DFT results

SiBrI2 adsorbed on tetragonal MoSi2(110) with mixed Mo/Si termination; rev-vdW-DF2 (remark: this method missed its lab check; some starts fell apart, so it may be short-lived); ΔEf [HBr(g)/SiH4(g)/HI(g)/H2(g) reference]: -4.97 eV
interstitial O near the interface of amorphous Al2O3 on amorphous InGaZn4O7, 6.4 Å into the amorphous InGaZn4O7 from interface 2, bonded to 3 In at charge 0, bonded to 3 In at charge -2, Fermi level at the VBM of amorphous InGaZn4O7, against O2 molecules; HSE06 (remark: one site in one model; the defect moves or rebonds away from this site; not checked against measurements); formation energy (q = 0): 0.83 eV
atomic Ru adsorbed on Ru/Si-terminated CsCl-type RuSi(110) precovered with 14.4 Ru per nm², 0.97 nm² cell; RPBE//rev-vdW-DF2 (remark: the same calculation in rev-vdW-DF2 missed its lab check on clean surfaces; the surface itself rearranges; the program warned about an electronic state); ΔEf (reference: Ru(s)): -0.11 eV; change in adsorption energy relative to the clean surface (positive = weaker binding): -1.74 eV
interstitial H near the pseudomorphic In0.5Ga0.5P/GaAs(001) interface, 0.4 Å into the GaAs from interface 1, bonded to 1 P at charge +1, bonded to 1 Ga at charge -1, Fermi level at the VBM of GaAs, against H2 molecules; r²SCAN (remark: one site in one model; not checked against measurements); formation energy (q = +1): 0.80 eV; formation energy (q = 0): 1.73 eV
a Si vacancy near the interface of HfO2/SiO2 on Si(110), 0.8 Å into the Si from interface 1, the upper (110) face of Si against SiO2, at a site bonded to 1 O + 3 Si, Fermi level at the VBM of Si, against Si; HSE06 (remark: one site in one model; includes a wider rearrangement of the stack; the carrier is trapped on other atoms nearby; not checked against measurements); formation energy (q = -1): 3.22 eV
adsorbed CH3CC on the Al/Cu-terminated (001) facet of the η2 phase of CuAl (lattice parameters a > c > b); r²SCAN+rVV10//rev-vdW-DF2 (remark: the same calculation in rev-vdW-DF2 missed its lab check); formation energy relative to CH4(g) and H2(g): 4.33 eV
Cl interstitial in an amorphous Ga-Zn mixed oxide (Ga:Zn = 1:2 by moles of metal), at a site where it is a chloride anion at net charge -1, Cl bound to Zn neighbors at 2.30 and 2.38 Å, electron chemical potential at the CBM, μ_Cl = ½μ(Cl2); HISS (remark: a learned potential made the glass; not checked against measurements; one site in one model; may include the glass's own relaxation; includes a lasting rearrangement of the glass); defect formation energy, q = -1: -2.27 eV
Ga-site vacancy close to the HfO2/GaN(0001) interface, 0.9 Å into the GaN from interface 1, the Ga face, (0001), of GaN against HfO2, at a site bonded to 3 N + 1 O, Fermi level at the VBM of GaN, against α-Ga; r²SCAN (remark: one site in one model; not checked against measurements); formation energy (q = -1): 7.65 eV; formation energy (q = -2): 8.79 eV; formation energy (q = -3): 10.37 eV
V_O near the a-ZrO2/a-Al2O3 interface, a-Al2O3 side, 0.0 Å from interface 1, local coordination 2 Al + 1 Zr, Fermi level at the valence band maximum of a-ZrO2, O2 molecule reference; HISS (remark: one site in one model; not checked against measurements); formation energy (q = 0): 6.65 eV
vacant O site near the interface of orthorhombic-phase HfO2(100) on amorphous SiO2, 5.9 Å into the amorphous SiO2 from interface 2, at a site bonded to 2 Si, Fermi level at the VBM of orthorhombic HfO2, against O2 molecules; r²SCAN (remark: one site in one model; not checked against measurements); formation energy (q = +2): 3.66 eV; formation energy (q = +1): 5.16 eV; formation energy (q = 0): 5.21 eV
atomic nitrogen adsorbed on iridium (100); rev-vdW-DF2 (remark: this method missed its lab check); formation energy relative to NH3(g) and H2(g): 0.64 eV
vacant O site near the interface of orthorhombic-phase Hf0.5Zr0.5O2(100) on amorphous Al2O3, 1.0 Å into the amorphous Al2O3 from interface 2, at a site bonded to 2 Al + 1 Zr, Fermi level at the VBM of orthorhombic Hf0.5Zr0.5O2, against O2 molecules; r²SCAN (remark: one site in one model; not checked against measurements); formation energy (q = +1): 3.62 eV; formation energy (q = 0): 6.64 eV
Ir(Me-amd)(CO) adsorbed on Si-terminated IrSi(011) (axes b < a < c) precovered with 15.3 Si per nm², 1.57 nm² cell, Me-amd: N,N'-dimethylacetamidinate; r²SCAN+rVV10//rev-vdW-DF2 (remark: the same calculation in rev-vdW-DF2 missed its lab check on clean surfaces; the surface itself rearranges; the layer is metastable); E_f [Ir(s)/CH4(g)/NH3(g)/H2O(g)/H2(g) references]: 3.97 eV; change in adsorption energy relative to the clean surface (positive = weaker binding): -0.51 eV
V_In near the interface of Al2O3 with cation-terminated In0.5Ga0.5As(001), 9.3 Å into the In0.5Ga0.5As from interface 2, the lower cation-terminated (001) face of In0.5Ga0.5As against Al2O3, at a site bonded to 4 As, Fermi level at the VBM of In0.5Ga0.5As, against tetragonal In; r²SCAN (remark: one site in one model; the defect moves or rebonds away from this site; not checked against measurements); formation energy (q = +3): 3.64 eV; formation energy (q = +2): 3.60 eV; formation energy (q = +1): 3.21 eV
interstitial O atom close to the interface between SiO2 and 4H-SiC(11-20), 7.4 Å into the 4H-SiC from interface 2, bonded to 1 C + 2 Si at charge +2, bonded to 4 Si at charge -2, Fermi level at the VBM of 4H-SiC, against O2 molecules; HSE06 (remark: one site in one model; not checked against measurements); formation energy (q = +2): 1.06 eV; formation energy (q = +1): 0.77 eV; formation energy (q = 0): 1.03 eV; formation energy (q = -1): 4.54 eV
N on O's site near the interface of SiO2 on the polar faces of Al0.25Ga0.75N, 5.5 Å into the amorphous SiO2 from interface 2, the N face, (000-1), of Al0.25Ga0.75N against SiO2, at a site bonded to 2 Si, Fermi level at the VBM of Al0.25Ga0.75N, against N2 molecules and O2 molecules; HSE06 (remark: one site in one model; not converged with the cell's size; not checked against measurements); formation energy (q = +2): 1.63 eV
C2H5 adsorbed on Ru(0001) precovered with 3.1 Me-amd per nm², 1.59 nm² cell, Me-amd: N,N'-dimethylacetamidinate; rev-vdW-DF2 (remark: this method missed its lab check on clean surfaces); formation energy relative to CH4(g) and H2(g): 1.45 eV
a Ge vacancy near the interface of SiO2 on Si0.75Ge0.25(110) strained to Si, 6.8 Å into the Si0.75Ge0.25 from interface 1, at a site bonded to 1 Ge + 3 Si, Fermi level at the VBM of Si0.75Ge0.25, against Ge; r²SCAN (remark: one site in one model; a nearby site is lower; a lower state of another sort isn't counted; not checked against measurements); formation energy (q = 0): 3.57 eV; formation energy (q = -1): 3.85 eV
SiH2I adsorbed on the Co/Si-terminated (100) surface of CoSi precovered with 0.6 iPr-dad per nm², 1.56 nm² cell, iPr-dad: 1,4-diisopropyl-1,4-diazabutadiene; optB88-vdW//rev-vdW-DF2 (remark: the same calculation in rev-vdW-DF2 missed its lab check on clean surfaces); formation energy w.r.t. SiH4(g) + HI(g) + H2(g): -2.70 eV
interstitial Zn near the interface of amorphous Al2O3 on amorphous InGa3Zn2O8, 0.7 Å into the amorphous InGa3Zn2O8 from interface 2, bonded to 4 O at charge +2, Fermi level at the VBM of amorphous InGa3Zn2O8, against hcp Zn; HISS (remark: one site in one model; includes a wider rearrangement of the stack; a hybrid's energy for a metal is a doubtful reference; not checked against measurements); formation energy (q = +2): -6.26 eV
CCHCCCHCHCC_ads on rhodium (100); optB88-vdW//rev-vdW-DF2 (remark: the same calculation in rev-vdW-DF2 missed its lab check); formation energy relative to CH4(g) and H2(g): 8.43 eV
atomic Ir adsorbed on Al/Ir-terminated IrAl(110) precovered with 6.8 Al(CH3) per nm², periodic surface cell of 1.02 square nanometres; optB88-vdW//rev-vdW-DF2 (remark: the same calculation in rev-vdW-DF2 missed its lab check on clean surfaces; the layer rearranges into a higher form than its reference, and a lower one may exist); ΔEf (reference: Ir(s)): -0.53 eV; change in adsorption energy relative to the clean surface (positive = weaker binding): -2.09 eV
SiH2I on the CH2CHCH2-modified CoSi2(111) slab (silicon termination, initial CH2CHCH2 surface density 6.3 per nm²), periodic surface cell of 1.12 square nanometres; RPBE//rev-vdW-DF2 (remark: the same calculation in rev-vdW-DF2 missed its lab check on clean surfaces; the surface itself rearranges; the layer rearranges into a higher form than its reference, and a lower one may exist; the search may have missed a lower arrangement of the layer); formation energy w.r.t. SiH4(g) + HI(g) + H2(g): 1.67 eV; change in adsorption energy relative to the clean surface (positive = weaker binding): 2.75 eV
Al(EtCp)Cl adsorbed on Al-terminated Ni2Al3(10-11); optB88-vdW//rev-vdW-DF2 (remark: the same calculation in rev-vdW-DF2 missed its lab check); formation energy w.r.t. Al(s) + CH4(g) + HCl(g) + H2(g): 3.87 eV